DFT results

With DFT-PBE, we obtain for baddeleyite-type titania (space group P2₁/c) (biaxial ε_∥ = +0.8%, (001) plane) a strain energy per atom of 1.399 meV atom⁻¹ and an average in-plane normal stress (+ tensile, − compressive) of 2.769 GPa.
Calculations on hexagonal ordered In₀.₅Ga₀.₅Se (space group P6̄m2) with PBEsol+D3 (remark: doubtful: it includes the strain energy of another functional's geometry) yield a formation energy per atom of -0.51 eV atom⁻¹.
With DFT-PBE, we obtain for a sheet of C (-1.5% biaxial strain in its plane) a strain energy per atom of 15.89 meV atom⁻¹ and a mean in-plane stress (σ_xx + σ_yy)/2 (negative in compression) of -6.651 N/m.
With DFT-PBE, we obtain for a sheet of Sn2GeSe6 an a of 6.560 Å, a mean NN distance of 2.633 Å and a vertical distance between the top and bottom atoms of 3.128 Å.
Calculations on hexagonal aluminium phosphide (space group P6̄m2) with WC (remark: doubtful: it includes the strain energy of another functional's geometry) yield an energy relative to wurtzite of 434.9 meV atom⁻¹.
With MACE-MPA-0 (machine-learned potential), we obtain for orthorhombic CdHg₂Se₂Te (space group Imm2) an atomic volume of 26.2 Å³ per atom.
With PET-OMat-S (machine-learned potential), we obtain for monoclinic TiNb₂N₃ (space group C2/m) an atomic volume of 10.6 Å³ per atom.
Calculations on orthorhombic Pd₃Nb₂S₈ (space group Pbam) (biaxial ε_∥ = -2.25%, (001) plane) with r2SCANh yield a theoretical band gap of 1.28 eV.